Computed values

compound	symmetry	case	theory	remark	result	experiment
CoAg	R-3m, #166	(10-10) surface, 4.6 Å film	PET-OMat-S (machine-learned potential)	-	E_surf 1.03 J m⁻²	-
In3GaS4	-	two-dimensional (2D) nanosheet	r2SCAN+D4	doubtful	electron affinity χ 4.29 eV	-
PbSi2N4	Pm, #6	-	PET-MAD-S 1.6 (machine-learned potential)	-	formation enthalpy -0.28 eV atom⁻¹	-
ZrTiGe2O8	Immm	neutral Ti-on-Zr antisite, 48-atom cell	PBE0	-	theoretical max. energy gap near EF 3.759 eV; theoretical highest occupied to lowest unoccupied eigenvalue gap 3.759 eV	-
antimony selenoiodide (SbSeI)	Pnma, #62	-	DFT (r2SCAN)	-	theoretical max. energy gap near EF 1.613 eV; theoretical highest occupied to lowest unoccupied eigenvalue gap 1.613 eV	band gap = 1.61 eV (SbSI type)
Li2GeO3	Cmc21	(100) surface, 4.8 Å film	HSE06@PBE	-	electron affinity χ 1.95 eV	-
Ge5Sn	P3m1, #156	neutral Ge monovacancy (VGe) (site 4 of 5), 24-atom cell, Sn-rich	PW91	doubtful: it includes the strain energy of another functional's geometry	ΔEf 1.85 eV	-
BiSbS2I2	Pmc2_1, #26	-	PET-MAD-S 1.6+D3(BJ) (machine-learned potential)	-	lowest optical phonon frequency at Γ (imaginary shown as negative) 28.47 cm-1	-